DFT results

1. B2H6 adsorbed on Si(111), with one H on each top Si atom, coverage 0.87 per nm², intact: r2SCAN+rVV10 closest-contact distance between adsorbate B and surface H atoms not bonded to each other 2.86 Å, largest B-H bond length change upon adsorption 0.002 Å
2. amorphous InGaZnO4 (cooled at 3 K/ps), O atom (bonded to 2 In and 1 Ga; to 2 In and 2 Ga without the defect; 2.53 Å from the defect) at an O vacancy holding one H (charge -1; as H on metal; the missing O was bonded to 3 Ga; nearest metals Ga at 1.9 Å, Ga at 2.4 Å, Ga at 2.5 Å, Ga at 2.7 Å and Zn at 3.4 Å): DFT-r2SCAN (remark: not checked against measurements; a learned potential made the glass; it may ionize in a larger cell; metals trap two of the electrons, and in HSE06 such forms are almost never as stable as charge +1; without the cell's charged background, about 0.2 eV higher per unit of positive charge; with the core hole its sign may differ) O 1s binding energy shift without final-state effects, relative to the O average in the defect-free film -0.78 eV, initial-state contribution to the O 1s binding energy shift, referenced to the same atom with no defect present -0.30 eV
3. amorphous Si3N4 bearing 4.3 NH2 groups and 4.3 NH groups per square nanometer, Cl atom (bonded to Zr; one of 4 alike) of intact adsorbed ZrCl4, areal coverage of 0.86 per square nanometer: HSE06 ΔSCF on r2SCAN+rVV10 geometries (remark: not checked against measurements; one small patch, and a learned potential made the glass; the surface is metastable, as it has a lower form) ΔBE(Cl 2p3/2) vs. Cl bonded to Zr in ZrCl4(g) -3.72 eV
4. C14 WBe2 in P63/mmc, r2SCAN structure: LAK G/A (ballistic) across (0001) 0.461 ×10¹⁵ S/m², G/A (ballistic) across (10-10) 0.331 ×10¹⁵ S/m², G/A (ballistic) across (11-20) 0.336 ×10¹⁵ S/m², G/A (ballistic) across (10-11) 0.363 ×10¹⁵ S/m²
5. indium zinc oxide (amorphous, 2 In per 1 Zn), O atom (bonded to 3 In and 1 Zn; 3.71 Å from the defect) at an O vacancy holding two H (charge 0; as two H on metals; the missing O was bonded to 4 In; nearest metals In at 2.1 Å, In at 2.2 Å, In at 2.7 Å, In at 3.0 Å and In at 3.5 Å): LAK on r2SCAN geometries (remark: such values missed their lab check; a learned potential made the glass; the structure isn't a minimum in HSE06; the sign means little, as η is near 1) ¹⁷O QCC (C_Q) 2.49 MHz
6. F loss from RuO2F2⁺ to give RuO2F⁺ in the gas phase: ωB97M-V//ωB97X-D3(BJ) (remark: not checked against measurements; the double hybrid and the other functionals disagree; a ground state's spin is unsure) fragmentation energy at 0 K 2.89 eV
7. substitutional defect P_S in an unsupported 1T-ZrS2 sheet one monolayer thick: DFT-HSE06 (remark: one charge is never the lowest in HSE06 (negative U); such values missed their lab check) charge-state transition level (1+/0) referenced to the VBM 1.08 eV, charge-state transition level (1+/0) under the CBM 0.98 eV, position of the +1/0 defect transition level relative to E_vac -6.03 eV, charge-state transition level (0/1-) referenced to the VBM 0.76 eV, charge-state transition level (0/1-) under the CBM 1.29 eV, position of the 0/-1 defect transition level relative to E_vac -6.35 eV
8. CHNH2* → NH2* + CH* on Al/Ir-terminated IrAl(110): rev-vdW-DF2 (remark: this method missed its lab check) forward activation barrier from the adsorbed reactant 1.14 eV
9. pristine RuAl(110), C atom (bonded to O and 2 C, and to Ru of the surface) of intact adsorbed acetone, areal coverage of 1.00 per square nanometer: r2SCAN ΔSCF on r2SCAN+rVV10 geometries (remark: not checked against measurements) core-level C 1s binding-energy shift (relative to C bonded to O and 2 C in gaseous acetone, after adding the adsorbate-free surface's work function) -3.61 eV, initial-state part of the C 1s shift (relative to C bonded to O and 2 C in gaseous acetone, after adding the adsorbate-free surface's work function) 0.48 eV, final-state (screening) part of the C 1s shift (relative to C bonded to O and 2 C in gaseous acetone, after adding the adsorbate-free surface's work function) -4.09 eV
10. the gas-phase ion-pair formation e⁻ + AlH3(NH3) → AlH3⁻ + NH3⁺ + e⁻: PBE0-D3(BJ)//ωB97X-D3(BJ) (remark: not checked against measurements) thermochemical threshold Eth(0 K) 10.69 eV
11. sulfur at the coherent interface between Ir(111) and Ru(0001), most stable site, one solute atom per 0.77 nm², matched at 1:1 surface cells, rotated by 0°, Ru strained by 0.5% and 0.5%: DFT-r2SCAN (remark: an idealized interface, with no sites tried inside the Ru) shortest S–Ru interatomic distance involving the solute 2.27 Å, shortest S–Ir interatomic distance involving the solute 2.81 Å, Bader charge on the S solute atom -0.32 e, Voronoi volume VV of solute S 14.3 Å3
12. amorphous In-Zn oxide (In:Zn = 1:2), Zn atom (neighbours O at 1.95, 1.96, 1.98 and 2.04 Å; nearest metal Zn at 2.74 Å; 3.92 Å from the defect) at an O vacancy holding one H (charge 0; as H on metal; the missing O was bonded to 4 Zn; nearest metals Zn at 1.7 Å, Zn at 1.8 Å, Zn at 2.3 Å, Zn at 3.2 Å and Zn at 3.4 Å): LAK on r2SCAN geometries (remark: a learned potential made the glass; this form is never the stable one in HSE06) s-like net spin within the atom's PAW radius -0.002 electrons, p spin population ρp inside the atom's PAW sphere 0.001 electrons, d component of the site-projected spin magnetisation (PAW sphere) 0.013 electrons
13. gas-phase reaction SiHMe(OEt)2 + H2O → SiH(OH)(OEt)2 + CH4: transition-state theory on PBE0-D3(BJ) (remark: not checked against measurements; the barrier from the reactants' complex may be much higher) base-10 logarithm of the per-molecule reaction rate in s⁻¹ at 200 °C and p(co-reactant) = 100 Pa -16.2, base-10 logarithm of the per-molecule reaction rate in s⁻¹ at 300 °C and p(co-reactant) = 100 Pa -13.1, base-10 logarithm of the per-molecule reaction rate in s⁻¹ at 400 °C and p(co-reactant) = 100 Pa -11.0
14. Te-doped 3C-SiC (F-43m) with 3.12% of the Si sites substituted (1.5×10²¹ cm⁻³), ordered doping, neutral -43m-symmetry centers, lattice parameters constrained to undoped r2SCAN values, excluding spin-orbit coupling: HSE06 on r2SCAN geometries (remark: not checked against measurements; another form is close in energy, and other methods may prefer it) electron Fermi energy (EF − Ec) from the unperturbed host band structure at the same carrier concentration 0.983 eV, DOS at the Fermi level in the rigid-band approximation (undoped host, same electron density) 5.4e+21 per eV per cm³
15. dissociative attachment process e + GaBr3(CO) → Br⁻ + GaBr2(CO) in the gas phase: ωB97M-V//ωB97X-D3(BJ) (remark: not checked against measurements) thermochemical threshold Eth(0 K) 0.28 eV
16. an O vacancy in amorphous In-Ga-Zn oxide (In:Ga:Zn = 3:1:2), 168-atom sample no. 1, Fermi level at the conduction band minimum, against ½O2: HSE06 (relaxed in HSE06) (remark: a learned potential made the glass; not checked against measurements) formation energy of the most favorable site in the 0 charge state 2.43 eV
17. gaseous RuH2(PF3)4, p = 10 Pa, p(N2) = 100 Pa: unimolecular rate theory on ωB97M-V//PBE0-D3(BJ) (remark: this method missed its lab check on main-group rates) log10(k_max / s⁻¹) for total one-step unimolecular decomposition at 100 °C, with k_max an upper bound -6.3, log10(k_max / s⁻¹) for total one-step unimolecular decomposition at 200 °C, with k_max an upper bound -1.0, log10(k_max / s⁻¹) for total one-step unimolecular decomposition at 300 °C, with k_max an upper bound 2.5, log10(k_max / s⁻¹) for total one-step unimolecular decomposition at 400 °C, with k_max an upper bound 5.0, temperature for an upper-limit total one-step unimolecular decomposition rate of 0.01 s⁻¹ 175 °C
18. polar Pca2₁ HfO2 containing Sr on 3.12% of cation sites together with compensating O-site vacancies on 1.56% of O sites, (111) thin film under -2% epitaxial strain, equal biaxial, one Hf31SrO63 SQS supercell, single-domain, Cartesian 1 along the longest lattice vector of the polar cell, 3 along +P with fluorite as the zero of polarization: DFT-r2SCAN (remark: not checked against measurements) elastic stiffness constant C44 96 GPa, elastic stiffness constant C55 94 GPa, elastic stiffness constant C66 131 GPa
19. CaTiO3 with the perovskite structure, (001) film at -2% biaxial strain, space group Pm, pseudocubic axes a ≤ b, single domain at 0 K and fixed strain: r2SCAN+rVV10 with PBEsol's Born charges and ε∞ (remark: this method missed its lab check; functionals disagree over twofold along one direction; the cell is polar, so this may be a frozen ferroelectric's response; r2SCAN+rVV10 overestimates undoped CaTiO3's permittivity) isotropic average of the static dielectric tensor 73.2, static dielectric constant perpendicular to the film 73.5, total (electronic + ionic) dielectric constant along a 72.6, static permittivity in the b direction 73.5, c-axis static dielectric constant 73.5
20. amorphous SiO2 (4.1 F nm⁻²), ligand transfer F* + Si(CH3)4 → CH3* + SiF(CH3)3, which hands CH3 to a top Si atom (originally bonded to 3 O and 1 F), 1.45 nm² slab cell: RPBE//r2SCAN+rVV10 (remark: not checked against measurements; one patch of a glass that a learned potential made) adsorption energy of the reactant in the initial state, negative when bound 0.47 eV, ΔE_rxn (separated reactants → separated products) -0.23 eV, reaction energy with products still adsorbed, relative to the separated reactants 1.40 eV, desorption energy of the product molecule -1.63 eV
21. gaseous MoF5(NHMe)⁻, doublet, anion of: pentafluoro(methylamido)molybdenum: ωB97X-D3(BJ) zero-point energy 1.772 eV
22. Co4 cluster adsorbed on clean MgO(100), best structure from the search, no reaction with the substrate: DFT-PBEsol (remark: the same calculation in r2SCAN+rVV10 missed its lab check) −E_form per atom of the adsorbed cluster, relative to isolated adatoms (positive = stable) 1.81 eV, energy to remove one atom from the cluster as an isolated adatom 2.64 eV, E/atom above the bulk metal 2.46 eV, mean adsorption energy per atom relative to free atoms (positive = exothermic) 3.36 eV, fragmentation energy into adsorbed clusters of 2 and 2 atoms 2.76 eV
23. the reaction RhCp(CO)2* + O* → Rh(cyclo[CCHCHCHCH])(CO)2* + OH* on Rh(211): harmonic transition-state theory on rev-vdW-DF2 (remark: this method missed its lab check on barriers; the barrier may be far too high, as the path may not begin at the reactant's lowest pose) log10 of the reverse rate coefficient in s⁻¹ per surface site at 300 °C, for unit coverages of the reacting species 0.7
24. perovskite SrTiO3/CaTiO3 (001) superlattice, 1 and 1 cation planes in turn, stress-free, space group Pmc21, pseudocubic axes a ≤ b: PBEsol on r2SCAN+rVV10 geometries (remark: not checked against measurements) average BEC of Ti along a 6.80 e, ⟨Z*bb⟩ of Ti 6.80 e, average c-axis Born charge of titanium 6.99 e, average BEC of O along a -3.11 e, ⟨Z*bb⟩ of O -3.11 e, average c-axis Born charge of oxygen -3.15 e